DFT results

Task: estimate the r²SCAN result for the monoclinic Sr3LaCu2Al2O10 (100) surface (P21, No. 4).
Answer: surface energy γ 1.25 J/m^2

Q: What does GW (G0W0 from r²SCAN) give for rhombohedral AlSi3C3N (R3m, No. 160)?
A: The theoretical band gap is 2.65 eV.

Task: estimate the r²SCAN+U, with HSE06's ε∞ result for monoclinic CrNbO4 (P2/c, No. 13).
Answer: highest phonon frequency at Γ with the non-analytical term correction 846 cm-1 and birefringence Δn at zero frequency 1.56

Q: What does r²SCAN+rVV10, for the best-conducting or the mean polarisation give for Sr3Ag8TiNb3O13 (P4/nmm)?
A: The lowest plasmon energy for the most conductive or the average polarisation is 2.22 eV.

Q: What does r²SCAN give for SbSiTe3 (R-3) (carriers: electrons, per-atom: 0.05)?
A: The r2SCAN-calculated critical temperature for superconductivity at an electron doping level of 0.05 per atom is 8.6 K, the r2SCAN superconducting transition temperature from anisotropic theory with 0.05 added electrons per atom is 8.8 K, the EPC constant λ at an n-type doping level of 0.05 electrons/atom (r2SCAN) is 1.29 and the logarithmic moment ω_log of the r2SCAN Eliashberg spectral function at a doping level of 0.05 e⁻/atom is 7.1 meV.

Q: What does PBEsol give for hexagonal CaBeGe (P-6m2, No. 187)?
A: The atomic volume is 19.0 Å³/atom.

Task: estimate the the Bethe-Salpeter equation for an X-ray absorption spectrum (on r²SCAN's bands) result for Cu2SiC2O2F6 (P-3).
Answer: BSE absorption cross-section at the first O K-edge peak 7.20 Mb

Q: What does r²SCAN give for MgHg2 (P6222)?
A: The ΔHf is -0.13 eV per atom.
In the lab, MgHg2 (I4/mmm) shows a formation enthalpy of -60.5 kJ/mol (298 K, Knudsen effusion mass spectrometry).

Task: estimate the a learned potential, Reuss's bound at 300 K, on a structure that the potential relaxed and DFT didn't result for orthorhombic Ca2Cu3O5 (Cmmm, No. 65).
Answer: MLFF Reuss bound on the bulk modulus at T = 300 K 108.1 GPa

Q: What does phonons at Γ and the response to a field (r²SCAN) give for Au2InGaTe4 (I-4)?
A: The static permittivity entered in the AMSET transport calculation is 10.7 and the effective polar optical phonon energy is 14 meV.

Q: What does r²SCAN+rVV10 give for chalcopyrite CdSnP2?
A: The κL along a at 300 K (BTE, r2SCAN) is 16.57 W m-1 K-1, the κL along b at 300 K (r2SCAN, phonon BTE) is 16.57 W m-1 K-1, the phonon thermal conductivity along the c axis at 300 K from r2SCAN Boltzmann transport calculations is 16.92 W m-1 K-1, the phonon MFP at 50% of cumulative κL at 300 K from the Boltzmann transport equation with r2SCAN is 312.0 nm, the r2SCAN-BTE orientationally averaged lattice thermal conductivity at 300 K in the isotopically pure limit is 17.44 W m-1 K-1 and the four-phonon scattering fraction for heat-carrying modes at 300 K from the Boltzmann transport equation with r2SCAN is 19.0 %.
As measured, CdSnP2 (I-42d) has a thermal conductivity of 14 W/(m K) (chalcopyrite, 300 K).

Q: What does PBEsol give for rhombohedral CoNi2Cu (R-3m, No. 166)?
A: The electron-phonon resistivity at 300 K along the direction of highest conductivity is 2.25 μΩ·cm, the mean current spin polarization ⟨P⟩ (e-ph scattering only) is 86 %, the magnitude of the average transport spin polarization (electron–phonon scattering only) is 86 % and the maximum spin polarization of the phonon-limited current over all directions is 90 %.

Task: estimate the HSE06 result for orthorhombic Ta2O3Cl3 (Cmmm, No. 65).
Answer: E_hull (compound itself excluded from the hull) 36 meV atom⁻¹

Task: estimate the r²SCAN result for Be8BC3 (Pm-3m).
Answer: intrinsic resistivity at 300 K 9.6 μΩ·cm

Task: estimate the r²SCAN+rVV10 result for AgTe3 (Im-3m).
Answer: density 7.27 g cm⁻³, E_hull (compound itself excluded from the hull) 11 meV atom⁻¹, cohesive energy 2.69 eV per atom and total DOS at the Fermi energy 0.61 per eV per atom

Q: What does r²SCAN give for orthorhombic Mg3W2Mo3N10 (Cmcm, No. 63)?
A: The atomic volume is 10.8 Å³/atom.